{"formula": "SnSi5", "sg": "#11", "case": "biaxially strained by -2% in the (001) plane", "xc": "r²SCAN+rVV10", "volume [Å³ per atom]": 22}
{"formula": "BaCaSb4", "sg": "#6", "case": "biaxially strained by -1% in the (100) plane", "xc": "DFT (PBEsol)", "volume [Å³ per atom]": 31}
{"formula": "TiTa2V5C4", "sg": "#156", "case": "biaxially strained by -4.5% in the (0001) plane", "xc": "DFT (PBE)", "volume [Å³ per atom]": 11}
{"formula": "PtRhAl4", "sg": "#123", "case": "+3% [100] uniaxial strain", "xc": "PET-MAD-S 1.6 (machine-learned potential)", "volume [Å³ per atom]": 17}